DFT results

According to DFT-r2SCAN, γ-MoNi<sub>3</sub> has a density of 9.79 g/cm³, a cohesive energy of 4.95 eV/atom and a states at Fermi level of 0.75 per eV per atom.

According to r2SCAN+rVV10, BrF [Cmc2<sub>1</sub>] has a density of 3.67 g/cm³, an energy above competing phases of 172 meV/atom and a cohesive energy of 1.65 eV/atom.

According to DFT-PBE, NiP<sub>2</sub> [Pnnm] has a density of 4.79 g/cm³, an energy above competing phases of -32 meV/atom, a cohesive energy of 4.31 eV/atom and a states at Fermi level of 0.24 per eV per atom. As measured, NiP2 (phase not stated) has a density of 4.7 g/cm³ (synthesised at 65 kbar).

At the r2SCAN+rVV10 level, CdPbPo<sub>2</sub> [P3m1] shows a density of 8.11 g/cm³, an energy above competing phases of 43 meV/atom and a cohesive energy of 2.61 eV/atom.

At the DFT-PBE level, K<sub>7</sub>AsTe<sub>2</sub> [P6<sub>3</sub>/mmc] shows a density of 2.30 g/cm³, an energy above competing phases of 13 meV/atom and a cohesive energy of 2.13 eV/atom.

According to DFT-PBE, Gd2Mn2Cl [R-3m] has a density of 6.35 g/cm³, an energy above competing phases of 26 meV/atom, a cohesive energy of 3.93 eV/atom and a states at Fermi level of 0.46 per eV per atom.

At the DFT-r2SCAN level, Co<sub>3</sub>FeS<sub>8</sub> [R-3] shows a density of 4.89 g/cm³, a cohesive energy of 4.00 eV/atom and a states at Fermi level of 0.304 per eV per atom.

According to DFT-r2SCAN, NaTl<sub>2</sub> [P6/mmm] has a density of 8.40 g/cm³, a cohesive energy of 1.85 eV/atom and a states at Fermi level of 0.51 per eV per atom.

According to DFT-r2SCAN, MnVO<sub>4</sub> [P2/c] has a density of 4.98 g/cm³, a cohesive energy of 5.52 eV/atom and a states at Fermi level of 0.251 per eV per atom.

At the DFT-r2SCAN level, MgTi(BO<sub>3</sub>)<sub>2</sub> [R-3] shows a density of 3.46 g/cm³, an energy above competing phases of 6 meV/atom and a cohesive energy of 6.50 eV/atom.

At the DFT-PBE level, Y<sub>2</sub>GeI<sub>2</sub> [R-3m] shows a density of 4.65 g/cm³, an energy above competing phases of -47 meV/atom and a cohesive energy of 4.21 eV/atom.

According to DFT-r2SCAN, CsRbNiAs2 [Cmcm] has a density of 4.69 g/cm³, an energy above competing phases of -13 meV/atom and a cohesive energy of 2.91 eV/atom.

At the r2SCAN+rVV10 level, 3R-NbS<sub>2</sub> [R3m] shows a density of 4.40 g/cm³ and an energy above competing phases of -10 meV/atom. Experiment gives it a density of 4.4 g/cm³ (rhombohedral, 298 K).

At the DFT-r2SCAN level, K<sub>2</sub>GdAlTe<sub>4</sub> [I-42m] shows a density of 4.59 g/cm³, an energy above competing phases of 110 meV/atom and a cohesive energy of 3.50 eV/atom.

According to r2SCAN+rVV10, the lithium thallium rhodium chloride LiTl2RhCl6 [P-3m1] has a density of 5.13 g/cm³, an energy above competing phases of -7 meV/atom and a cohesive energy of 3.32 eV/atom.

According to DFT-r2SCAN, Ba<sub>2</sub>SrMoO<sub>6</sub> [C2/m] has a density of 5.84 g/cm³, an energy above competing phases of -16 meV/atom and a cohesive energy of 5.72 eV/atom.